Calculated properties

an isolated pair of neutral Be and Co atoms, lowest electronic state found, classical scattering by the repulsive part of the potential, by centre-of-mass energy by scalar-relativistic r2SCAN (remark: not checked against measurements) -> diffusion cross-section Q⁽¹⁾ at E = 100 eV 1.60 Å², diffusion cross-section Q⁽¹⁾ at E = 300 eV 0.874 Å², diffusion cross-section Q⁽¹⁾ at E = 1000 eV 0.369 Å², diffusion cross-section Q⁽¹⁾ at E = 3000 eV 0.147 Å²
an isolated pair of neutral Fe and Ta atoms, lowest electronic state found, classical scattering by the repulsive part of the potential, by centre-of-mass energy by scalar-relativistic PBE0 (remark: not checked against measurements) -> diffusion cross-section Q⁽¹⁾ at E = 100 eV 3.79 Å², diffusion cross-section Q⁽¹⁾ at E = 300 eV 2.55 Å², diffusion cross-section Q⁽¹⁾ at E = 1000 eV 1.52 Å², diffusion cross-section Q⁽¹⁾ at E = 3000 eV 0.845 Å²
an isolated pair of neutral Mg and Ge atoms, lowest electronic state found, classical scattering by the repulsive part of the potential, by centre-of-mass energy by scalar-relativistic PBE0 (remark: not checked against measurements) -> diffusion cross-section Q⁽¹⁾ at E = 100 eV 3.02 Å², diffusion cross-section Q⁽¹⁾ at E = 300 eV 1.76 Å², diffusion cross-section Q⁽¹⁾ at E = 1000 eV 0.862 Å², diffusion cross-section Q⁽¹⁾ at E = 3000 eV 0.394 Å²
pair of neutral B and Se atoms in vacuum, lowest electronic state found, classical scattering by the repulsive part of the potential, by centre-of-mass energy by scalar-relativistic CCSD(T) (remark: not checked against measurements) -> diffusion cross-section Q⁽¹⁾ at E = 100 eV 2.24 Å², diffusion cross-section Q⁽¹⁾ at E = 300 eV 1.19 Å², diffusion cross-section Q⁽¹⁾ at E = 1000 eV 0.534 Å², diffusion cross-section Q⁽¹⁾ at E = 3000 eV 0.213 Å²
an isolated pair of neutral Rh and Hg atoms, lowest electronic state found, classical scattering by the repulsive part of the potential, by centre-of-mass energy by scalar-relativistic CCSD(T) (remark: not checked against measurements) -> diffusion cross-section Q⁽¹⁾ at E = 100 eV 5.57 Å²
an isolated pair of neutral Sn and Pt atoms, lowest electronic state found, classical scattering by the repulsive part of the potential, by centre-of-mass energy by scalar-relativistic Hartree-Fock (remark: not checked against measurements) -> diffusion cross-section Q⁽¹⁾ at E = 100 eV 5.76 Å², diffusion cross-section Q⁽¹⁾ at E = 300 eV 3.78 Å², diffusion cross-section Q⁽¹⁾ at E = 1000 eV 2.18 Å², diffusion cross-section Q⁽¹⁾ at E = 3000 eV 1.22 Å²
pair of neutral S and Re atoms in vacuum, lowest electronic state found, classical scattering by the repulsive part of the potential, by centre-of-mass energy by scalar-relativistic r2SCAN (remark: not checked against measurements) -> diffusion cross-section Q⁽¹⁾ at E = 100 eV 4.00 Å², diffusion cross-section Q⁽¹⁾ at E = 300 eV 2.52 Å², diffusion cross-section Q⁽¹⁾ at E = 1000 eV 1.34 Å², diffusion cross-section Q⁽¹⁾ at E = 3000 eV 0.690 Å²
pair of neutral Cl and Zr atoms in vacuum, lowest electronic state found, classical scattering by the repulsive part of the potential, by centre-of-mass energy by scalar-relativistic Hartree-Fock (remark: not checked against measurements) -> diffusion cross-section Q⁽¹⁾ at E = 100 eV 4.18 Å², diffusion cross-section Q⁽¹⁾ at E = 300 eV 2.48 Å², diffusion cross-section Q⁽¹⁾ at E = 1000 eV 1.20 Å², diffusion cross-section Q⁽¹⁾ at E = 3000 eV 0.575 Å²
pair of neutral Cu and In atoms in vacuum, lowest electronic state found, classical scattering by the repulsive part of the potential, by centre-of-mass energy by scalar-relativistic LDA (remark: not checked against measurements) -> diffusion cross-section Q⁽¹⁾ at E = 100 eV 4.34 Å², diffusion cross-section Q⁽¹⁾ at E = 300 eV 2.77 Å², diffusion cross-section Q⁽¹⁾ at E = 1000 eV 1.49 Å², diffusion cross-section Q⁽¹⁾ at E = 3000 eV 0.801 Å²
pair of neutral La and Au atoms in vacuum, lowest electronic state found, classical scattering by the repulsive part of the potential, by centre-of-mass energy by scalar-relativistic CCSD(T) (remark: not checked against measurements) -> diffusion cross-section Q⁽¹⁾ at E = 100 eV 5.73 Å², diffusion cross-section Q⁽¹⁾ at E = 300 eV 3.85 Å², diffusion cross-section Q⁽¹⁾ at E = 1000 eV 2.30 Å², diffusion cross-section Q⁽¹⁾ at E = 3000 eV 1.30 Å²
pair of neutral Rb and Os atoms in vacuum, lowest electronic state found, classical scattering by the repulsive part of the potential, by centre-of-mass energy by scalar-relativistic LDA (remark: not checked against measurements) -> diffusion cross-section Q⁽¹⁾ at E = 100 eV 4.92 Å², diffusion cross-section Q⁽¹⁾ at E = 300 eV 3.23 Å², diffusion cross-section Q⁽¹⁾ at E = 1000 eV 1.86 Å², diffusion cross-section Q⁽¹⁾ at E = 3000 eV 1.03 Å²
pair of neutral Sc and Te atoms in vacuum, lowest electronic state found, classical scattering by the repulsive part of the potential, by centre-of-mass energy by scalar-relativistic MP2 (remark: not checked against measurements) -> diffusion cross-section Q⁽¹⁾ at E = 100 eV 4.85 Å², diffusion cross-section Q⁽¹⁾ at E = 300 eV 2.90 Å², diffusion cross-section Q⁽¹⁾ at E = 1000 eV 1.46 Å², diffusion cross-section Q⁽¹⁾ at E = 3000 eV 0.737 Å²
pair of neutral Zn and Sr atoms in vacuum, lowest electronic state found, classical scattering by the repulsive part of the potential, by centre-of-mass energy by scalar-relativistic MP2 (remark: not checked against measurements; less sure, as one determinant describes the pair poorly) -> diffusion cross-section Q⁽¹⁾ at E = 100 eV 4.09 Å², diffusion cross-section Q⁽¹⁾ at E = 300 eV 2.48 Å², diffusion cross-section Q⁽¹⁾ at E = 1000 eV 1.39 Å², diffusion cross-section Q⁽¹⁾ at E = 3000 eV 0.731 Å²
an isolated pair of neutral Be and Ag atoms, lowest electronic state found, classical scattering by the repulsive part of the potential, by centre-of-mass energy by scalar-relativistic CCSD(T) (remark: not checked against measurements) -> diffusion cross-section Q⁽¹⁾ at E = 100 eV 2.27 Å², diffusion cross-section Q⁽¹⁾ at E = 300 eV 1.26 Å², diffusion cross-section Q⁽¹⁾ at E = 1000 eV 0.554 Å², diffusion cross-section Q⁽¹⁾ at E = 3000 eV 0.233 Å²
pair of neutral Al and Pt atoms in vacuum, lowest electronic state found, classical scattering by the repulsive part of the potential, by centre-of-mass energy by scalar-relativistic Hartree-Fock (remark: not checked against measurements) -> diffusion cross-section Q⁽¹⁾ at E = 100 eV 3.92 Å², diffusion cross-section Q⁽¹⁾ at E = 300 eV 2.43 Å², diffusion cross-section Q⁽¹⁾ at E = 1000 eV 1.26 Å², diffusion cross-section Q⁽¹⁾ at E = 3000 eV 0.637 Å²
pair of neutral Ni and Sr atoms in vacuum, lowest electronic state found, classical scattering by the repulsive part of the potential, by centre-of-mass energy by scalar-relativistic CCSD(T) (remark: not checked against measurements) -> diffusion cross-section Q⁽¹⁾ at E = 100 eV 3.69 Å², diffusion cross-section Q⁽¹⁾ at E = 300 eV 2.36 Å², diffusion cross-section Q⁽¹⁾ at E = 1000 eV 1.35 Å², diffusion cross-section Q⁽¹⁾ at E = 3000 eV 0.704 Å²
pair of neutral Ba and Tl atoms in vacuum, lowest electronic state found, classical scattering by the repulsive part of the potential, by centre-of-mass energy by scalar-relativistic LDA (remark: not checked against measurements) -> diffusion cross-section Q⁽¹⁾ at E = 100 eV 6.24 Å², diffusion cross-section Q⁽¹⁾ at E = 300 eV 4.02 Å², diffusion cross-section Q⁽¹⁾ at E = 1000 eV 2.34 Å², diffusion cross-section Q⁽¹⁾ at E = 3000 eV 1.31 Å²
an isolated pair of neutral Cu and Ga atoms, lowest electronic state found, classical scattering by the repulsive part of the potential, by centre-of-mass energy by scalar-relativistic ωB97M-V (remark: not checked against measurements) -> diffusion cross-section Q⁽¹⁾ at E = 100 eV 3.59 Å², diffusion cross-section Q⁽¹⁾ at E = 300 eV 2.28 Å², diffusion cross-section Q⁽¹⁾ at E = 1000 eV 1.22 Å², diffusion cross-section Q⁽¹⁾ at E = 3000 eV 0.616 Å²
an isolated pair of neutral W and Os atoms, lowest electronic state found, classical scattering by the repulsive part of the potential, by centre-of-mass energy by scalar-relativistic r2SCAN (remark: not checked against measurements) -> diffusion cross-section Q⁽¹⁾ at E = 100 eV 5.02 Å², diffusion cross-section Q⁽¹⁾ at E = 300 eV 3.49 Å², diffusion cross-section Q⁽¹⁾ at E = 1000 eV 2.15 Å², diffusion cross-section Q⁽¹⁾ at E = 3000 eV 1.28 Å²
an isolated pair of neutral In and Hf atoms, lowest electronic state found, classical scattering by the repulsive part of the potential, by centre-of-mass energy by scalar-relativistic MP2 (remark: not checked against measurements; less sure, as one determinant describes the pair poorly) -> diffusion cross-section Q⁽¹⁾ at E = 100 eV 5.41 Å²
pair of neutral Nb and Hg atoms in vacuum, lowest electronic state found, classical scattering by the repulsive part of the potential, by centre-of-mass energy by scalar-relativistic Hartree-Fock (remark: not checked against measurements) -> diffusion cross-section Q⁽¹⁾ at E = 100 eV 5.50 Å², diffusion cross-section Q⁽¹⁾ at E = 300 eV 3.51 Å², diffusion cross-section Q⁽¹⁾ at E = 1000 eV 2.04 Å², diffusion cross-section Q⁽¹⁾ at E = 3000 eV 1.13 Å²
pair of neutral V and Nb atoms in vacuum, lowest electronic state found, classical scattering by the repulsive part of the potential, by centre-of-mass energy by scalar-relativistic MP2 (remark: not checked against measurements; less sure, as one determinant describes the pair poorly; far from CCSD(T), as second order isn't enough) -> diffusion cross-section Q⁽¹⁾ at E = 300 eV 2.34 Å², diffusion cross-section Q⁽¹⁾ at E = 1000 eV 1.33 Å², diffusion cross-section Q⁽¹⁾ at E = 3000 eV 0.670 Å²
pair of neutral C and Cl atoms in vacuum, lowest electronic state found, classical scattering by the repulsive part of the potential, by centre-of-mass energy by scalar-relativistic r2SCAN (remark: not checked against measurements) -> diffusion cross-section Q⁽¹⁾ at E = 100 eV 2.01 Å², diffusion cross-section Q⁽¹⁾ at E = 300 eV 1.06 Å², diffusion cross-section Q⁽¹⁾ at E = 1000 eV 0.423 Å², diffusion cross-section Q⁽¹⁾ at E = 3000 eV 0.161 Å²
pair of neutral Ne and P atoms in vacuum, lowest electronic state found, classical scattering by the repulsive part of the potential, by centre-of-mass energy by scalar-relativistic MP2 (remark: not checked against measurements) -> diffusion cross-section Q⁽¹⁾ at E = 100 eV 2.21 Å², diffusion cross-section Q⁽¹⁾ at E = 300 eV 1.29 Å², diffusion cross-section Q⁽¹⁾ at E = 1000 eV 0.547 Å², diffusion cross-section Q⁽¹⁾ at E = 3000 eV 0.217 Å²